{"compound": "gaseous InCl2(iPr-amd)", "system": "name: dichloro(N,N'-diisopropylacetamidinato)indium", "method": "ωB97X-D3(BJ)", "central atom–ligand distance d(In–Cl) [Å]": 2.320, "central atom–ligand distance d(In–N) [Å]": 2.152, "angle Cl-In-Cl [degrees]": 116, "smallest chlorine–indium–nitrogen angle [degrees]": 116, "largest chlorine–indium–nitrogen bond angle [degrees]": 118, "angle N-In-N [degrees]": 62}
{"compound": "oxidative addition MoI4(g) + Si2H6(g) → Mo(SiH3)2I4(g)", "method": "PBE0-D3(BJ)//ωB97X-D3(BJ) (ωB97X-V for some structures)", "remark": "the same calculation in ωB97M-V missed its lab check on activation energies; DFT didn't confirm the whole path; spin-contaminated", "singlet TS enthalpy at 298 K with respect to the isolated reactants (step 1 of 2) [kJ mol⁻¹]": 15.7}
{"compound": "Ti at the symmetric Σ3 (111)[1-10] tilt GB in body-centered cubic W", "system": "substitutional solute on the W site, 2.87 atoms nm⁻²", "method": "PBEsol+SOC + Landauer transport", "remark": "the same calculation in r2SCAN missed its lab check on pure metals' clean boundaries; the solute hardly binds there; the solute's site lies off the boundary plane; the functionals differ widely on the added resistance; may not be converged", "impurity-induced excess boundary resistance (resistance × area) [fΩ m²]": 0.15, "Sharvin-corrected specific resistance [fΩ m²]": 1.59, "mean electron reflectivity [%]": 55.8, "Landauer conductance divided by cross-sectional area [×10¹⁵ S/m²]": 0.3505}
{"compound": "gallium zinc oxide (amorphous, 1 Ga per 5 Zn)", "system": "O atom (of a hydroxyl; neighbours Ga at 1.89 Å (which has 4 O), Zn at 1.96 Å (4 O); H at 0.988 Å; 0.99 Å from the defect) at interstitial H (charge +1; as a hydroxyl; nearest metals Ga at 2.3 Å, Zn at 2.6 Å, Ga at 2.7 Å, Zn at 2.9 Å and Zn at 3.1 Å), broadening of 1 eV, energy axis shifted so the ZnO peak matches experiment", "method": "LAK with a full core hole on r2SCAN geometries", "remark": "not checked against measurements; a learned potential made the glass", "σ_peak of the O K-edge absorption (single peak) [Mb]": 1.65}
{"compound": "AlH(CH3)2 adsorbed on Al-terminated RuAl(100) precovered with 2.5 Me-amd per nm²", "system": "1.61 nm² cell, Me-amd: N,N'-dimethylacetamidinate", "method": "RPBE//rev-vdW-DF2", "remark": "the same calculation in rev-vdW-DF2 missed its lab check on clean surfaces; the clean surface's cell may differ in width", "shift in adsorption energy vs. the clean surface (positive if weaker) [eV]": 1.10}
{"compound": "TeO2 in non-crystalline form", "system": "reaction Te-O + HF → Te-F + H-O of one molecule with one Te-O bond, for one representative 1.91 Å Te–O bond, attacked Te coordinated by 3 O, leaving O by 2 Te, Te–O–Te angle 131°", "method": "r2SCAN+rVV10", "remark": "a learned potential made the glass; the molecule splits at another bond first; the attacked bond doesn't fully break", "theoretical Eg(Γ) of the product cell [eV]": 3.02}
{"compound": "a-In–Ga–Zn–O with cation ratio In:Ga:Zn = 3:1:2", "system": "O atom (bonded to 3 In and 1 Ga; to 2 In and 2 Ga without the defect; 3.57 Å from the defect) at an O vacancy (charge +2; the missing O was bonded to 2 In, 1 Ga and 1 Zn; nearest metals In at 1.9 Å, Ga at 2.0 Å, In at 2.6 Å, In at 2.9 Å and Zn at 3.2 Å)", "method": "HSE06 on r2SCAN geometries", "remark": "such values missed their lab check; a learned potential made the glass; includes a lasting rearrangement of the glass", "¹⁷O quadrupolar coupling constant C_Q [MHz]": 2.30}
{"compound": "decomposition of HCO* to CH* + O* over silicon-terminated Mo3Si(110) with preadsorbed carbon (11.1 atoms/nm²)", "system": "periodic surface cell of 1.35 square nanometres", "method": "harmonic transition-state theory on rev-vdW-DF2", "remark": "this method missed its lab check on clean surfaces' barriers; the surface itself rearranges; the layer rearranges into a lower form than its reference; the layer has a lower arrangement that the search missed; counts from the reactant's rearranged layer; may include a further rebuilding of the surface", "log10 of the forward rate coefficient in s⁻¹ at 200 °C": 3.2, "log10 of the forward rate coefficient in s⁻¹ at 300 °C": 5.0, "log10 of the forward rate coefficient in s⁻¹ at 400 °C": 6.3}
{"compound": "Si3N4 on the polar faces of Al0.25Ga0.75N", "system": "N atom (bonded to 1 H at 1.01 Å, 1 Al at 1.91 Å and 2 Ga at 1.96 to 1.97 Å; bonded to the added H; 6.1 Å into the Al0.25Ga0.75N from the interface at the N face (000-1) of Al0.25Ga0.75N) at interstitial H (charge +1; 5.1 Å into the Al0.25Ga0.75N from the interface at the N face (000-1) of Al0.25Ga0.75N) in a stack", "method": "PBEsol ΔSCF on HSE06 geometries", "remark": "atoms' shifts narrowly missed their lab check; one small model of the interface", "defect-induced shift in the N 1s binding energy of the same atom [eV]": 1.24, "N 1s chemical shift due to initial-state effects, relative to the same atom in the defect-free system [eV]": 0.94, "ΔEB^final(N 1s), screening term only, vs. the same atom without the defect [eV]": 0.30}
{"compound": "Ga dangling bond (backed by three N) with added NH2 near the interface of Al2O3 on Al0.25Ga0.75N(0001)", "system": "0.8 Å from the Al2O3/Ga-face Al0.25Ga0.75N(0001) interface (interface 1), on the Al0.25Ga0.75N side", "method": "TASK", "remark": "one site in one model; a metastable level in HSE06; the glass itself may hold the carrier; a lower structure may be missing; the passivant also bonds to other atoms; its depth differs with its charge; the same calculation in HSE06 missed its lab check", "Fermi level position above the Al0.25Ga0.75N VBM where the stable charge state changes between +1 and 0 [eV]": 0.03}
{"compound": "3C-silicon carbide", "space_group": "F-43m, cubic", "system": "substitutional lanthanum on the silicon site (LaSi), charge state -1", "method": "r2SCAN + T-matrix", "remark": "not checked against measurements; the defect's scattering is probably a little low; a charged defect's resonance can depend on the cell's size", "frequency of the lowest phonon-scattering resonance, sharp or broad, determined from scattering phase shifts [THz]": 3.2}
{"compound": "cubic yttria", "space_group": "Ia-3, cubic", "system": "substitutional nickel on the yttrium site (NiY), Y site with 6 O ligands, mean bond length 2.28 Å, net spin moment 0 μB when the charge is +1 and 1 μB when it is 0", "method": "DD-r2SCAN", "offset ΔQ of the potential energy curve minima for charge states +1 and 0 [amu^½ Å]": 2.51, "ΔR_max between charge states +1 and 0 [Å]": 0.33}
{"compound": "cubic trinickel silicide", "space_group": "Pm-3m, cubic", "system": "Cr impurity, rich limits from the elemental reference phases or the onset of spontaneous vacancy formation, neglecting secondary compound phases", "method": "RPBE on r2SCAN geometries", "remark": "not checked against measurements", "Ni-rich equilibrium activation enthalpy of interstitial diffusion, with its most stable site as the zero of energy [eV]": 4.18, "Si-rich equilibrium activation enthalpy of interstitial diffusion, with its most stable site as the zero of energy [eV]": 4.28}
{"compound": "second transition state in the aqueous cleavage of the Si-N bond of Si(OSiH3)(NH2)2-NHSiH3 (a cluster model of silicon oxynitride) by HO2⁻ (keeping its O-O bond)", "system": "3 further explicit waters, etchant at 1 mol/L, associative path; at this point: H transfer", "method": "ωB97M-V/SMD//B3LYP-D4", "Wiberg bond order (WBO) of the silicon–nitrogen bond to the leaving group": 0.47, "partial charge on the central Si from IAO population analysis [e]": 1.72, "IAO charge q(N) of the leaving atom [e]": -1.07}
{"compound": "single Ru adatom on a coherently strained Rh bilayer on a substrate of Cu(111)", "method": "transition-state theory on r2SCAN+rVV10", "remark": "not checked against measurements; a lower site may have been missed; the adatom is metastable, as it's lower once it enters or rearranges the surface; a lower route may have been missed; the adatom is partly embedded, or the surface buckles under it; probably depends on the cell's size; functionals disagree on its spin; the slab's magnetism may be an artefact; the added element's arrangement is assumed; the prefactor is assumed, and may be tenfold off", "k_hop per path along the easiest direction (T = 25 °C) [s⁻¹]": 9.5e+07, "k_hop per path along the easiest direction (T = 100 °C) [s⁻¹]": 1.1e+09, "k_hop per path along the easiest direction (T = 250 °C) [s⁻¹]": 2e+10, "k_hop per path along the easiest direction (T = 400 °C) [s⁻¹]": 1e+11}
{"compound": "the gas-phase protolysis In(CH3)F2 + HF → InF3 + CH4", "method": "r2SCAN-D4//ωB97X-D3(BJ)", "ΔH_rxn at 298 K [kJ mol⁻¹]": -37.2}
{"compound": "am-Ga2O3", "system": "O atom (bonded to 3 Ga; 2.36 Å from the defect) at an O vacancy (charge +2; the missing O was bonded to 3 Ga; nearest metals Ga at 2.1 Å, Ga at 2.2 Å, Ga at 3.0 Å, Ga at 3.1 Å and Ga at 3.3 Å)", "method": "r²SCAN", "remark": "such values missed their lab check; a learned potential made the glass", "¹⁷O quadrupolar coupling constant C_Q [MHz]": 5.76, "electric-field-gradient (EFG) asymmetry η": 0.15}
{"compound": "tetragonal Nb4N3", "space_group": "I4/mmm, tetragonal", "system": "substitutional chromium on the niobium site (CrNb), lowest-energy inequivalent site", "method": "r²SCAN", "remark": "not checked against measurements", "solution energy of Cr relative to bulk Cr and bulk Nb [eV]": 1.20}
{"compound": "a-In–Ga–Zn–O with cation ratio In:Ga:Zn = 3:2:1", "system": "O atom (of a hydroxyl; neighbours Ga at 1.97 Å (which has 5 O), In at 2.22 Å (6 O), In at 2.47 Å (6 O); H at 0.975 Å; 0.97 Å from the defect) at interstitial H (charge +1; as a hydroxyl; nearest metals Ga at 2.4 Å, In at 2.6 Å, Ga at 2.7 Å, Ga at 2.7 Å and In at 3.2 Å)", "method": "r2SCAN ΔSCF", "remark": "a learned potential made the glass; without the cell's charged background, about 0.2 eV higher per unit of positive charge", "O 1s XPS binding energy shift vs. the mean over O atoms in the defect-free film [eV]": 1.50}
{"compound": "LaF3(0001) slab", "system": "ligand transfer F* + HCOOH → HCOO* + HF, which hands HCOO to a top La atom (originally bonded to 9 F), in-plane supercell area: 1.33 nm2", "method": "ωB97M-V//r2SCAN+rVV10", "remark": "r2SCAN+rVV10 missed its lab check on barriers; a lower path may exist; the saddle may be that of another motion", "activation energy from the adsorbed state [eV]": 0.50, "energy of the transition state relative to the isolated reactants [eV]": -0.48, "ETS − E_products(ads) [eV]": 0.46, "overall activation barrier including product desorption (maximum energy increase from any state to a subsequent one) [eV]": 0.92}
{"compound": "indium gallium oxide (amorphous, 2 In per 1 Ga)", "system": "In atom (bonded to 6 O at 2.11 to 2.36 Å), pristine structure from quench run 7", "method": "HSE06 on r2SCAN geometries", "remark": "such values missed their lab check, which had only other elements; a learned potential made the glass", "¹¹⁵In quadrupolar coupling constant C_Q [MHz]": 244}
{"compound": "cubic gallium phosphide", "system": "substitutional tin on the phosphorus site (SnP), charge +1, spin 1, about C3v symmetry, nucleus: Sn with 4 Ga at 2.53 to 2.65 Å, part of the defect and with the most spin", "method": "DD-PBE0 on HSE06 geometries", "remark": "the ground state is unsure; the isotropic part lacks core polarization", "¹¹⁹Sn isotropic hyperfine parameter [MHz]": 228, "anisotropic ¹¹⁹Sn hyperfine coupling constant b (A∥ = a + 2b) [MHz]": 145}
{"compound": "a-In–Ga–Zn–O with cation ratio In:Ga:Zn = 1:1:2", "system": "O atom (bonded to 1 In and 2 Ga; 2.67 Å from the defect) at an O vacancy with one H 3.1 Å away (charge -1; as H on metal; the missing O was bonded to 2 Ga and 1 Zn; the metals nearest to the vacant site are In at 1.8 Å, Zn at 2.1 Å, Ga at 2.7 Å, In at 3.0 Å and Ga at 3.1 Å)", "method": "r²SCAN", "remark": "such values missed their lab check; a learned potential made the glass; it may ionize in a larger cell; metals trap two of the electrons, and in HSE06 such forms are almost never as stable as charge +1", "¹⁷O quadrupolar coupling constant C_Q [MHz]": 5.83, "electric-field-gradient (EFG) asymmetry η": 0.37}
{"compound": "Pca2₁ Hf0.5Zr0.5O2", "system": "ε = +3% (biaxial), (011) film, Hf16Zr16O64 SQS supercell, uniform P reversal, oxygen moving across the cation planes via a Pbcm structure", "method": "r²SCAN", "remark": "not checked against measurements", "transition-state energy for polarization switching, relative to the initial polar state [meV per formula unit]": 161.0, "spontaneous polarization Ps (half the switched charge along c) [μC/cm2]": 76.6}